DFT results

Compound	Symmetry	Theory	Result
tetragonal Rb₂KRhF₆	I4/m	r²SCAN	splitting of the top two valence bands 0.00 eV
Rb2S	Pnma	r2SCAN+rVV10	calculated VBM–CBM gap 2.61 eV
orthorhombic La₄AuGa₃	Pmm2	r²SCAN	average volume per atom 27.9 A^3/atom
monoclinic Cs₂CrUO₆(IO₃)₂	P2₁/c	r²SCAN	mean Bader charge on cesium atoms 0.92 e; mean Bader charge on chromium atoms 2.19 e; mean Bader charge on uranium atoms 3.09 e; mean Bader charge on iodine atoms 2.68 e; mean Bader charge on oxygen atoms -1.04 e